Simulation summary

Vacancy-assisted W migration in OsAl (space group Pm-3m) (from substitutional W on the Os sublattice plus an Os vacancy, the most stable pair having W on an Al site) was studied in PBEsol on r2SCAN geometries (remark: not checked against measurements; an upper bound; activation energies built on it missed their lab check), where its migration barrier in all three dimensions equals 3.54 eV and its maximum saddle-point energy of the dopant-moving jumps, with the lowest dopant–vacancy pair as zero equals 2.42 eV.
Ge on the La site (Ge_La) in hexagonal lanthanum sesquioxide (space group P-3m1) (charge -3, atom: O with 1 Ge at 2.09 Å and 5 La at 2.60 to 2.90 Å, 2.1 Å from the defect) was studied in r2SCAN, where its net Bader charge on O in the ground state equals -1.40 e and its change in O Bader charge relative to the perfect crystal equals 0.04 e.
interfacial Mn at coincident Ru(0001)/TaN(0001) (WC type, N-terminated) (area per solute 1.01 nm², supercell with 16:13 surface cells, rotation angle 13.9°, in-plane strains in TaN of 2.2% and 2.2%) was studied in RPBE (remark: not checked against measurements; an idealized interface, with no sites tried inside the TaN), where its segregation energy at the most stable site, relative to a substitutional site in bulk Ru (negative = favorable segregation) equals -0.78 eV.
the aqueous conversion of [Cu(C6H5N3)2(H2O)4]²⁺ (octahedral, doublet, ligand bound by 2 ring N, protonated at ring N ×2) to [Cu(C6H5N3)2(H2O)3]²⁺ (square pyramidal, doublet, ligand bound by 2 ring N, protonated at ring N ×2) (balanced by liquid water; ligand, in any protonation state: benzotriazole) was studied in r2SCAN-D4/SMD//B3LYP-D4 with no outer waters (remark: not checked against measurements), where its standard Gibbs energy change at 25 °C equals 1.5 kJ/mol.
AlI3 on Al/Co-terminated CoAl(110) with 6.6 preadsorbed Cl atoms/nm² (periodic surface cell of 0.91 square nanometres) was studied in r2SCAN+rVV10//rev-vdW-DF2 (remark: the same calculation in rev-vdW-DF2 missed its lab check on clean surfaces; the energy of spin polarization is rev-vdW-DF2's; the layer rearranges into a higher form than its reference, and a lower one may exist; an adsorbate has partly split; it may split as it lands; a ligand has nearly left the adsorbed molecule; the slab's lower magnetic state isn't used), where its ΔE_ads relative to the clean surface (positive = weaker adsorption) equals 2.19 eV.
Within r2SCAN-D4//ωB97X-D3(BJ), the dissociative (e,2e) reaction of gas-phase Sc(OAc)3 leading to neutral Sc(OAc)2 and structurally rearranged OAc⁺ (remark: not checked against measurements) is found to have a thermochemical reaction threshold ΔE(0 K) of 13.48 eV.
Within PBE0-D3(BJ)//ωB97X-D3(BJ), the gas-phase dissociation Al(OH)(Me-amd)2 → Al(OH)(Me-amd) + Me-amd (Me-amd: N,N'-dimethylacetamidinato) (remark: not checked against measurements) is found to have a BDE at 0 K of 4.56 eV.
Ta on Hf's site next to interstitial H in monoclinic HfO2 (space group P21/c) (in its lowest form at each charge) was studied in r2SCAN (remark: the supercell may bias an open shell's anisotropy; not checked against measurements), where its lowest principal elastic dipole moment at charge -1 and EF = Ev (positive sign: defect expands the lattice) equals -3.5 eV, its elastic dipole tensor, middle principal component, q = -1, EF at VBM, positive if the defect expands the lattice equals 2.1 eV and its P1 in the -1 charge state for EF = Ev (elastic dipole principal values ordered P1 ≥ P2 ≥ P3, positive for dilatation of the crystal) equals 6.3 eV.
Within rev-vdW-DF2, AlH(N(CH3)3) adsorbed on Al/Cu-terminated η2-CuAl(001) (axes b < c < a) is found to have a Δφ on adsorption at 1.23 nm² per adsorbate of -1.34 eV and a top harmonic vibrational frequency of the adsorbed species of 3040 cm⁻¹.
a single Mn adatom on 3%-biaxially-tensile-strained monolayer WS2 was studied in r2SCAN+rVV10 (remark: this method missed its lab check on barriers; may depend on the cell and k-mesh; functionals disagree on its spin), where its surface migration energy by the hopping mechanism, easiest direction equals 0.270 eV.
Within r2SCAN+rVV10, SiO2(0001) α-quartz surface bearing 9.7 F atoms per square nanometre, after each of 2.1 O atoms per square nanometre was swapped for 2 F atoms (in-plane supercell area: 1.44 nm2) is found to have a vacuum level shift relative to the unmodified surface, referenced to the electrostatic potential deep in the slab of 0.02 eV.
Within r2SCAN, an O atom (bonded to 1 In and 2 Ga; 2.98 Å from the defect) at an O vacancy with one H 2.1 Å away (charge -1; as H on metal; the missing O was bonded to 2 In, 1 Ga and 1 Zn; the metals nearest to the vacant site are In at 1.3 Å, In at 2.1 Å, Ga at 2.3 Å, Zn at 2.7 Å and Ga at 3.4 Å) in non-crystalline InGaZnO4 formed by cooling at 3 kelvin per picosecond (remark: not checked against measurements; a learned potential made the glass; metals trap two of the electrons, and in HSE06 such forms are almost never as stable as charge +1; without the cell's charged background, about 0.2 eV higher per unit of positive charge; with the core hole its sign may differ) is found to have an O 1s XPS binding energy shift (initial-state approximation) referenced to the mean of all O sites in the defect-free film of 0.36 eV and a defect-induced initial-state shift in the O 1s binding energy of the same atom of 0.16 eV.
Within HSE06 on r2SCAN geometries, an O atom (bonded to 2 In and 2 Zn; 3.98 Å from the defect) at interstitial H (charge -1; as H on metal; nearest metals In at 1.8 Å, Zn at 2.6 Å, In at 3.1 Å, Zn at 3.1 Å and Zn at 3.1 Å) in amorphous In-Zn-O with In:Zn = 1:1 (remark: such values missed their lab check; a learned potential made the glass; usually not the lowest form at this charge) is found to have a ¹⁷O quadrupolar coupling constant C_Q of -3.61 MHz.
Within HSE06 on r2SCAN geometries, wurtzite CdS (P63mc) with Br on 6.25% of the S sites (1.2×10²¹ cm⁻³) (periodic array of neutral dopants, at the undoped r2SCAN+rVV10 lattice, no spin-orbit coupling) (remark: not checked against measurements) is found to have an electron Fermi energy referenced to the conduction band edge of 1.393 eV.
A Ga atom (bonded to 5 O and 1 H; to 5 O without the defect; 2.10 Å from the defect) at an O vacancy with one H 3.9 Å away (charge -1; as H on metal; the missing O was bonded to 1 In, 2 Ga and 1 Zn; the metals nearest to the vacant site are Zn at 1.5 Å, Ga at 1.8 Å, Ga at 2.1 Å, Zn at 2.6 Å and In at 3.6 Å) in In-Ga-Zn oxide (amorphous, 2:3:1 metal atomic ratio) was studied in LAK on r2SCAN geometries (remark: such values missed their lab check; a learned potential made the glass; metals trap two of the electrons, and in HSE06 such forms are almost never as stable as charge +1), where its NQCC C_Q for Ga-71 equals 21.2 MHz.
Within HSE06-D3(BJ)//r2SCAN+rVV10 with a ωB97M-V cluster correction, the etch step (*Ge)GeBr3 + HBr(g) → *GeH + GeBr4(g) (HBr breaking the last Ge-Ge back bond; once the site has reacted with 2 HBr) on Ge(100)-(2×1):Br with one Br per dimer atom (lateral cell size: 1.28 nm²) (remark: not checked against measurements; includes the strain of a crowded layer) is found to have a ΔE_ads prior to reaction (< 0 when bound) of -0.20 eV.
Within r2SCAN-D4/SMD//B3LYP-D4, H3PO4-promoted aqueous Ge-Ge hydrolysis in germanium modeled as the GeH(GeH3)(OH)-GeH3 cluster (3 additional explicit water molecules, 1 M etchant, direct pathway without adduct formation) (remark: this method missed its lab check; the change with temperature is unreliable; ωB97M-V's barriers for Ge and SiGe are far above those from measured etch rates) is found to have a common logarithm of the transition-state theory (TST) rate per bond per second in 1 molar etchant at 80 °C of -9.8 and a common logarithm of the transition-state theory (TST) rate per bond per second in 1 molar etchant at 160 °C of -7.5.
interstitial H in amorphous Sn-Zn oxide (Sn:Zn = 1:2) (charge 0, with H bonded to Zn at 1.75 Å, Zn at 1.82 Å, and 2.26 Å from the nearest O) was studied in r2SCAN (remark: a learned potential made the glass), where its net charge on H by Bader partitioning equals -0.16 e.
Within PW6B95-D3(BJ)//ωB97X-D3(BJ), the gas-phase protolysis Nb(NH2)2F3 + NH3 → Nb(NH2)3F2 + HF (remark: the same calculation in ωB97M-V missed its lab check on transition metals' reaction enthalpies) is found to have a H(products) − H(reactants) at 298 K of 85.8 kJ/mol.
aqueous Hf–N bond scission via acid hydrolysis with H3O⁺ in a Hf(OH)3-NH2 cluster representing the oxidized surface of hafnium nitride (hydrolysis reaction, 3 additional explicit waters, etchant concentration 1 mol/L) was studied in ωB97M-V/SMD//B3LYP-D4 (remark: this method missed its lab check; includes the metal's uptake of water; the metal may hold too few waters), where its ΔG(separated reactants → reactant complex) at 25 °C equals -137.0 kJ/mol, its free energy change from the separate reactants to the Hf-N bond-breaking transition state at 25 °C equals -94.1 kJ/mol and its ΔG of the product complex vs. separated reactants (25 °C) equals -149.6 kJ/mol.
Within PBEsol + harmonic transition-state theory on rescaled r2SCAN geometries and vibrations, an extra He atom in amorphous Ti35Si22N43 (mean over cells, no tunneling) (remark: not checked against measurements; the glass itself settled at a site, which makes this unsure; a most stable site has a host atom moved to another place, and a lower one may have been missed; for H in metallic glasses such barriers are mostly above the measured ones; leaves out a cell whose lowest site has an imaginary mode; a learned potential made the glass; may be off by several orders of magnitude) is found to have a diffusion coefficient at 25 °C as log₁₀(D/(m²/s)) of -41.6, a diffusion coefficient at 100 °C as log₁₀(D/(m²/s)) of -34.6 and a diffusion coefficient at 400 °C as log₁₀(D/(m²/s)) of -22.2.
Within PBE0-D3(BJ)//ωB97X-D3(BJ), the gas-phase addition of HF to MoO2Br2 to form MoO(OH)Br2F (remark: not checked against measurements) is found to have a Δ‡H at 298 K (singlet PES, referenced to separated reactants) of 52.8 kJ/mol.
Within PBEsol, the open step along [11-2] on the (111) surface of Co (space group Fm-3m) (unreconstructed, one layer high, from the vicinal (354) surface with terraces 9.8 Å wide, for the Co atom with 8 neighbours within 2.94 Å) is found to have a displacement u⊥ from the bulk lattice site (normal to the vicinal plane, positive outwards) of -0.09 Å, a mean bond-length relaxation (d − d_bulk)/d_bulk of -1.6 %, a centre of gravity of the occupied d states referenced to the Fermi energy of -2.03 eV and a local magnetic moment of 1.73 μ_B.
Within DD-PBE0 on HSE06 geometries, a B monovacancy (V_B) in h-boron nitride (space group P6_3/mmc) (at the measured lattice, charge 0, spin 1/2, about C2v symmetry, nucleus: N with 2 B at 1.40 to 1.41 Å, with the most spin, mean of 2 alike) (remark: may be spin-contaminated) is found to have a ¹⁴N isotropic hyperfine coupling constant of 71.1 MHz, a dipolar hyperfine coupling T of ¹⁴N (A∥ = A_iso + 2T) of 39.3 MHz, a ¹⁴N nuclear quadrupole coupling constant of 4.85 MHz and a site spin magnetisation (Voronoi-cell integration) of 0.812 electrons.